DFT-r2SCAN gives the HgCd3O4 (110) surface [Pmn2_1, #31] (remark: perhaps lowered by a distortion) a surface formation energy of 0.77 J/m².
DFT-r2SCAN predicts that the Zr2Ti3Os (01-15) surface [R-3m, #166] has a surface formation energy of 2.14 J/m².
DFT-r2SCAN gives the (213) surface of Cu3AlS4 [I-42m] a surface formation energy of 0.64 J/m².
DFT-r2SCAN predicts that the Ca7MnRu16O48 (10-11) surface [P-31m, #162] (remark: may be polar) has a surface formation energy of 0.94 J/m².
DFT-r2SCAN predicts that the (10-10) surface of TiFe6Ge6 [P6/mmm] has a surface formation energy of 1.48 J/m².
r2SCAN+rVV10 predicts that the Li2In2SiS6 (010) surface [Cc, #9] has a surface formation energy of 0.55 J/m².
DFT-r2SCAN predicts that the SrGaSiH (11-20) surface [P3m1, #156] has a surface formation energy of 0.90 J/m².
DFT-r2SCAN predicts that the LiMg14AlO16 (001) surface [Pmmm, #47] (remark: may be polar) has a surface formation energy of 1.43 J/m².
r2SCAN+U predicts that the Ni2TiO4 (100) surface [Fd-3m, #227] (remark: may be polar) has a surface formation energy of 2.22 J/m².
DFT-r2SCAN predicts that the YSc15Mo8O48 (010) surface [Fmm2, #42] has a surface formation energy of 0.87 J/m².
DFT-r2SCAN predicts that the Ir7Al (331) surface [Fm-3m, #225] has a surface formation energy of 2.74 J/m².
DFT-r2SCAN predicts that the (10-11) surface of AlSiCN [P3m1] (remark: may be polar) has a surface formation energy of 3.26 J/m².
DFT-r2SCAN predicts that the Ba15SrO4F24 (201) surface [Cm, #8] has a surface formation energy of 0.38 J/m².
r2SCAN+rVV10 predicts that the PdSiS3 (20-3) surface [C2/m, #12] has a surface formation energy of 0.18 J/m².
r2SCAN+rVV10 gives the ScAuAl2 (132) surface [Cmcm, #63] a surface formation energy of 1.59 J/m².
DFT-r2SCAN predicts that the Ba7SrW8N24 (-111) surface [P1, #1] (remark: may be polar) has a surface formation energy of 0.62 J/m².
DFT-r2SCAN predicts that the (110) surface of BaCu4S4 [I4/m] has a surface formation energy of 0.46 J/m².
DFT-PBEsol gives the Y2Si (021) surface [Cmcm, #63] (alternative termination) a surface formation energy of 1.13 J/m².
DFT-r2SCAN gives the PtAg2 (01-11) surface [P-3m1, #164] a surface formation energy of 1.14 J/m².
DFT-r2SCAN gives the (100) surface of Nd3CuGa3 [C2/m] a surface formation energy of 1.03 J/m².
DFT-r2SCAN gives the rhombohedral BiAlO3 (01-12) surface [R3c, #161] a surface formation energy of 0.88 J/m².
DFT-r2SCAN predicts that the Y2Ge2O7 (011) surface [P2_1/m, #11] has a surface formation energy of 1.06 J/m².
DFT-r2SCAN predicts that the LiPt3B (11-20) surface [P-62m, #189] has a surface formation energy of 1.61 J/m².
DFT-r2SCAN predicts that the Ag16SnGe7O24 (111) surface [P1, #1] has a surface formation energy of 0.69 J/m².
DFT-r2SCAN gives the USn2 (131) surface [Cmmm, #65] a surface formation energy of 0.91 J/m².
DFT-r2SCAN gives the (211) surface of ErFeIr [Imma] a surface formation energy of 1.96 J/m².
DFT-r2SCAN predicts that the Ca2In3Sn3 (010) surface [Pmmm, #47] has a surface formation energy of 0.54 J/m².
DFT-r2SCAN gives the Y4AgS2 (012) surface [Cmcm, #63] a surface formation energy of 1.05 J/m².
DFT-r2SCAN predicts that the Ba3PdAs2 (301) surface [Pnma, #62] has a surface formation energy of 0.53 J/m².
DFT-r2SCAN gives the Mg2Ni4C (100) surface [I4_1/amd, #141] (spin-restricted) a surface formation energy of 1.71 J/m².
r2SCAN+rVV10 gives the InSb (110) surface a surface formation energy of 0.55 J/m².
DFT-r2SCAN gives the La3CdAlS7 (20-21) surface [P6_3, #173] a surface formation energy of 0.69 J/m².